Computed values

Task: estimate the DFT-r2SCAN result for the (001) surface of NiCu3 (Pmmn) (17.2 Å film).
Answer: E<sub>vac</sub> − E<sub>F</sub> 4.78 eV

Q: What does r²SCAN+rVV10 give for a two-dimensional crystal of trigonal IrNi<sub>3</sub>Se<sub>8</sub> (P-3m1) (N = 2 layers)?
A: The E<sub>vac</sub> − E<sub>F</sub> is 5.47 eV.

Task: estimate the DFT-PBEsol result for the (11-20) surface of HfInSe2 (R3m) (5.4 Å film).
Answer: E<sub>vac</sub> − E<sub>F</sub> 4.14 eV

Q: What does DFT-PBEsol give for the (110) surface of GdAu2In (Fm-3m) (9.8 Å film)?
A: The E<sub>vac</sub> − E<sub>F</sub> is 3.77 eV.

Task: estimate the DFT-PBEsol result for the (1 0 0) surface plane of tetragonal Al<sub>2</sub>CuNiRu (I4mm) (8.9 Å slab).
Answer: E<sub>vac</sub> − E<sub>F</sub> 4.16 eV

Q: What does HSE12s give for a (0001)-oriented film of CuPt<sub>2</sub> (thickness ≈ 13 Å)?
A: The E<sub>vac</sub> − E<sub>F</sub> is 5.81 eV.

Q: What does DFT-HSE06 give for the (0 0 1) surface plane of orthorhombic PSeTi (Immm) (12.0 Å slab)?
A: The E<sub>vac</sub> − E<sub>F</sub> is 5.26 eV.

Q: What does DFT-HSE06 give for the (1 0 1) surface plane of tetragonal Au<sub>4</sub>Sc<sub>5</sub>Zr (P4/mmm) (9.8 Å slab)?
A: The E<sub>vac</sub> − E<sub>F</sub> is 3.79 eV.

Q: What does BEEF-vdW give for the (1 0 0) surface plane of monoclinic Cu<sub>3</sub>Ge<sub>2</sub>Sr (C2/m) (21.3 Å slab)?
A: The E<sub>vac</sub> − E<sub>F</sub> is 3.98 eV.

Task: estimate the DFT (LDA) result for the (10-10) surface plane of rhombohedral HfMgSc<sub>2</sub> (R-3m) (9.2 Å slab).
Answer: E<sub>vac</sub> − E<sub>F</sub> 2.90 eV

Task: estimate the DFT (LDA) result for the (1 1 0) surface plane of monoclinic AgGa<sub>2</sub>Pd<sub>8</sub> (C2/m) (11.4 Å slab).
Answer: E<sub>vac</sub> − E<sub>F</sub> 4.87 eV

Task: estimate the MVS result for the (0 1 0) surface plane of monoclinic C<sub>2</sub>La<sub>6</sub>N (C2/m) (5.5 Å slab).
Answer: E<sub>vac</sub> − E<sub>F</sub> 2.59 eV